DFT results

We ran scalar-relativistic PBE0 on the Sc + Ni system (two neutral atoms in free space) (lowest electronic state found, relative to the separate atoms) (remark: not checked against measurements) and found that its interaction potential at an internuclear distance of 1.1 Å is 35.07 eV, its interaction potential at an internuclear distance of 1.2 Å is 19.81 eV, its interaction potential at an internuclear distance of 1.3 Å is 10.65 eV, its interaction potential at an internuclear distance of 1.4 Å is 5.194 eV, its interaction potential at an internuclear distance of 1.5 Å is 2.043 eV and its interaction potential at an internuclear distance of 1.6 Å is 0.248 eV.